Calculated properties

According to DFT (r2SCAN), Cs2LiHg3F12 (R-3) has a me* (∥ ab) of 24 m0.
At the DFT (r2SCAN) level, NASICON-type Ti4Sn(PO4)6 shows a me* (∥ ab) of 28 m0 and an effective electron mass in the c direction of 9.6 m0.
According to DFT (r2SCAN), CaMg2FeH8 (P-3m1) has a me* (∥ ab) of 0.93 m0 and an effective electron mass in the c direction of 0.69 m0.
At the r²SCAN+rVV10 level, pentahydrite (MgSO4·5H2O) shows an effective mass of electrons at an angle of 17° to the crystallographic b axis of 0.50 m0, a me* at 9° from the (100) plane normal of 0.51 m0 and an electron effective mass me* at 14° from the (001) normal of 0.54 m0.
At the r²SCAN+U level, SrMg14MnO16 (Pmmm) shows an electron effective mass along the b axis of 0.36 m0, an electron mass parallel to the a-axis of 0.36 m0 and an effective electron mass in the c direction of 0.37 m0.
At the r²SCAN+rVV10 level, GaSe2 (P-1) shows an electron effective mass in a direction tilted 2 degrees from the a axis of 0.17 m0, an electron effective mass me* at 9° from the (001) normal of 0.52 m0 and an electron effective mass m* along a direction tilted 10° from the reciprocal axis b* of 3.5 m0.
At the DFT (r2SCAN) level, Ra2Cu(OH)6 (P21/c) shows an electron effective mass me* at 15° from the (001) normal of 8.2 m0, an electron effective mass along the b axis of 12 m0 and an electron effective mass in a direction tilted 15 degrees from the a axis of 36 m0.
According to r²SCAN+U, RbSn2MoF8 (P-1) has a me* at 18° from the (100) plane normal of 0.64 m0, an effective mass of electrons at an angle of 19° to the crystallographic b axis of 0.98 m0 and an effective electron mass at 9° to the c direction of 1.2 m0.
At the DFT (r2SCAN) level, SrCu2GeS4 (I-42m) shows a me* (∥ ab) of 0.53 m0 and an effective electron mass in the c direction of 0.51 m0.
According to r²SCAN+rVV10, TlHoS2 (R-3m) has a me* (∥ ab) of 1.2 m0 and an effective electron mass in the c direction of 0.70 m0.
At the r²SCAN+rVV10 level, C8H12Br2O (P-1) shows an electron effective mass m* along a direction tilted 5° from the reciprocal axis b* of 1.6 m0, an electron effective mass at 6° from [101] of 3.3 m0 and an electron effective mass at 10° from [10−1] of 8.0 m0.
At the r²SCAN+rVV10 level, Au(AsF6)F (P21/c) shows an effective electron mass in the c direction of 1.7 m0 and an electron effective mass along the b axis of 24 m0.